According to r2SCAN+SOC, a substitutional Ga impurity at the Si site (site 1 of 2) in ordered Sn$_{0.25}$Si$_{0.25}$Ge$_{0.5}$ (P$\bar{4}$m2) (1 in every 8 substituted) (remark: doubtful: it includes the strain energy of another functional's geometry) has a substitution energy of 0.0 eV. At the PBEsol level, a substitutional Al impurity at the Zn site in Ni$_{6}$Zn$_{2}$C (Fm$\bar{3}$m) (1 in every 8 substituted) (remark: doubtful) shows a substitution energy of -1.0 eV. At the r2SCAN level, a neutral Rb vacancy (6-fold site) in Rb4CaBr6 (R-3c) (44-atom cell, from the pure elements) shows a defect formation energy of 5.1 eV. At the EAM (force field) level, the (110) facet of ZrW$_{4}$Mo$_{5}$ (P4/mmm) (8.9 Å slab) shows a surface energy of 2.4 J/m2. At the PBEsol level, the (11$\bar{2}$0) facet of Hf$_{2}$ZrSiC$_{4}$ (P3m1) (3.5 Å slab) shows an electron affinity of 2.7 eV. At the rVV10 level, SbSeO (C2) shows a mean spacing of the layers of 4.212 Å. According to PBEsol, GaAl$_{4}$P$_{2}$As$_{3}$ (R3m) has a lowest optical phonon at the zone centre (negative if imaginary) of 48.94 cm⁻¹, a mean electronic relative permittivity of 9.674 and a long-wavelength refractive index (mean over directions) of 3.110. At the r2SCAN+SOC level, a substitutional P impurity at the S site (next to 1 Mg and 3 Zn) in MgZn$_{3}$S$_{2}$Te$_{2}$ (Pm) (1 in every 8 substituted) (remark: doubtful: it includes the strain energy of another functional's geometry) shows a substitution energy of 2.0 eV. At the MS1 level, a substitutional Bi impurity at the Se site in MgZn$_{5}$S$_{5}$Se (P3m1) (1 in every 4 substituted) (remark: doubtful: the moment doesn't fit the electron count, so bands are partly filled on this k-mesh) shows a net spin moment of the cell of 0.556 μB and a largest spin moment on one atom of 0.158 μB. According to PBEsol+DMFT, Co3Pd (P4/mmm) has a largest lasting moment of a d shell in the paramagnet of 1.312 μB and a largest instantaneous moment of a d shell of 1.787 μB. According to r2SCAN+rVV10, Mn$_{6}$Ge$_{2}$P (P$\bar{6}$2m) (remark: doubtful: it includes the strain energy of another functional's geometry) has an energy of formation of -0.4 eV/atom. According to PBEsol, Ru$_{2}$Co$_{3}$Ni$_{2}$ (Cm) has a lattice constant a of 7.935 Å, a lattice constant b of 3.551 Å and a lattice constant c of 5.615 Å. At the r2SCAN+rVV10 level, the (101) facet of SrNi$_{4}$Ga$_{2}$ (I4/mcm) (7.9 Å slab) shows a surface energy of 1.6 J/m2. According to r2SCAN, WGe$_{2}$ (tungsten digermanide) (Fmmm) has a density of states within about 0.4 eV of the Fermi level of 0.228 states/eV per atom. According to SevenNet-l3i5 (machine-learned potential), a substitutional B impurity at the Ga site (next to 1 As and 3 P) in InGa$_{3}$P$_{3}$As (Amm2) (1 in every 12 substituted) has a substitution energy of 1.5 eV. According to HSE06@PBE, the (10$\bar{1}$0) facet of cadmoselite (cadmium(II) selenide) (14.9 Å slab) has a computed band gap of 1.8 eV. In experiments on bulk CdSe (P63mc), the band gap is 1.74 eV (300 K). At the TASK level, MgAgP (F$\bar{4}$3m) shows a mean electron mass of 0.12 m_e. According to r2SCAN, La$_{5}$Tl$_{3}$ (I4/mcm) has a volume of 33 Å³/atom. At the HSE06 level, a substitutional Ni impurity at the Si site (next to 3 Ru, 4 Sc and 2 Ti) in Sc$_{2}$TiRu$_{3}$Si$_{3}$ (Cm) (1 in every 9 substituted) shows a substitution energy of 1.4 eV. According to PBEsol, MgCd$_{3}$Se$_{2}$Te$_{2}$ (Cm) has a transverse speed of sound in a polycrystal of 1.648 km/s and an elastic Debye temperature of 176.5 K. According to PBEsol, Rb5ClI4 (Immm) has an energy of formation of -1.7 eV/atom. According to r2SCAN+SOC, Ru$_{3}$PtGeSi$_{3}$ (P4mm) has a density of states within about 0.2 eV of the Fermi level of 0.374 states/eV per atom. At the PBEsol level, ZrTi2V2N5 (I4/mmm) shows a density of states within about 0.2 eV of the Fermi level of 0.560 states/eV per atom. At the GAM level, a substitutional Y impurity at the Zr site (site 1 of 4) in Zr$_{5}$Te$_{6}$ (P$\bar{3}$m1) (1 in every 15 substituted) shows a density of states within about 0.4 eV of the Fermi level of 0.628 states/eV per atom. At the r2SCAN level, ScRhPt2 (C2/m, no. 12) shows a bulk modulus of 216 GPa. According to LDA, the (100) facet of GaAl$_{2}$PSb$_{2}$ (Imm2) (4.2 Å slab) has an ionization energy of 5.5 eV. According to r2SCAN, Ag substituting for Ni in Pt2NiZn (P4/mmm) (1 in 8) (remark: doubtful: the cells may be in different spin or electronic states, so their differences needn't come from the stated change) has a substitution energy of -0.3 eV. At the r2SCAN level, a substitutional Cl impurity at the B site in Ni$_{2}$B (dinickel boride) (I4/mcm) (1 in every 8 substituted) shows a density of states within about 0.4 eV of the Fermi level of 0.571 states/eV per atom. According to r2SCAN, the (100) surface of FePt4Pd4 (I4/mmm) (8.2 Å film) has a surface energy of 2.1 J/m2. At the SevenNet-0 (machine-learned potential) level, a neutral Ge-site vacancy in a sheet of GeTe (germanium(II) telluride) (Ge-rich limit, 36-atom supercell) shows a defect formation energy of 0.5 eV. According to PBEsol, a neutral Ni vacancy in Pt4Ni (I4/m) (30-atom cell) has a density of states within about 0.4 eV of the Fermi level of 1.512 states/eV per atom, a spin polarisation near the Fermi level of -12.39 %, a net spin moment of the cell of 4.695 μB and a largest spin moment on one atom of 0.539 μB. According to r2SCAN+D3(BJ), InAl$_{4}$P$_{2}$As$_{3}$ (Cm) has a computed band gap of 1.8 eV.